Calculated properties

Task: estimate the DFT (r2SCAN) result for Sb2Sc6SeTe3 (C2/m, no. 12).
Answer: C44 67.3 GPa, C55 34.6 GPa, C66 29.2 GPa, C15 13.5 GPa, C25 -7.4 GPa and C35 -6.8 GPa

Q: What does r2SCAN shifted to the HSE06 gap give for H6KNa2Rh (P-3m1, no. 164)?
A: The ordinary index no at 589 nm (E ⊥ c) is 1.74 and the refractive index along the c axis at 589 nm is 1.75.